{"formula": "3C-silicon carbide", "case": "Al atom occupying a C lattice site, q = +1, S = 2/2, without phonon–carrier scattering, n_def = 1×10²⁰ cm⁻³", "xc": "r2SCAN + T-matrix and Boltzmann transport", "remark": "this method missed its lab check on dopants that give free carriers; the defect's scattering is probably a little low; leaves out scattering by the defect's spin or reorientation; rough, as its electronic state depends on the k-points", "mean phonon-defect scattering rate from the force-constant change alone (2 THz) [ns⁻¹]": 0.90, "mean phonon-defect scattering rate from the force-constant change alone (3 THz) [ns⁻¹]": 6.1, "mean phonon-defect scattering rate from the force-constant change alone (4 THz) [ns⁻¹]": 32, "mean phonon-defect scattering rate from the force-constant change alone (6 THz) [ns⁻¹]": 450, "mean phonon-defect scattering rate from the force-constant change alone (8 THz) [ns⁻¹]": 240, "mean phonon-defect scattering rate from the force-constant change alone (12 THz) [ns⁻¹]": 140}